[DFT-r2SCAN] amorphous-phase InGaZnO₄, Ga atom (bonded to 4 O; 3.10 Å from the defect) at an O vacancy holding two H (charge +2; as one H on metal and a hydroxyl; the missing O was bonded to 2 Ga and 1 Zn; nearest metals Ga at 2.0 Å, Zn at 2.1 Å, Ga at 2.5 Å, Ga at 3.1 Å and In at 3.4 Å) (remark: not checked against measurements; a learned potential made the glass; without the cell's charged background, about 0.2 eV higher per unit of positive charge; with the core hole its sign may differ): initial-state Ga 1s binding-energy shift (relative to its element's mean in the defect-free film) = 0.08 eV, initial-state Ga 1s binding-energy shift (relative to the same atom without the defect) = 0.09 eV
[DFT-r2SCAN] amorphous Ga2O3, Ga atom (bonded to 5 O; 3.63 Å from the defect) at an O vacancy (charge +2; the missing O was bonded to 2 Ga; nearest metals Ga at 2.4 Å, Ga at 2.7 Å, Ga at 3.0 Å, Ga at 3.3 Å and Ga at 3.5 Å) (remark: not checked against measurements; a learned potential made the glass; without the cell's charged background, about 0.2 eV higher per unit of positive charge; with the core hole its sign may differ): initial-state Ga 1s binding-energy shift (relative to its element's mean in the defect-free film) = 0.46 eV, initial-state Ga 1s binding-energy shift (relative to the same atom without the defect) = 0.70 eV